First-principles data

compound  space group  method  remark  highest zone-center phonon [cm-1]
TaV2C2  R-3m  r²SCAN  without LO-TO splitting  638